{"compound": "baddeleyite-type HfO2", "system": "complex formed by interstitial Li and O-site N, charge +1, spin 1/2, on the O site with 3 Hf at a mean 2.08 Å, about C1 symmetry, nucleus: Hf with 6 O at 2.07 to 2.23 Å, 1 N at 2.15 Å and 1 Li at 2.46 Å, 2.15 Å from the atom with the most spin", "method": "PBEsol on HSE06 geometries", "remark": "this charge is never the stable one; the isotropic part lacks core polarization", "¹⁷⁷Hf isotropic hyperfine parameter a_iso [MHz]": -14.2, "axial part (A∥ − A_iso)/2 of the ¹⁷⁷Hf hyperfine tensor [MHz]": -0.67}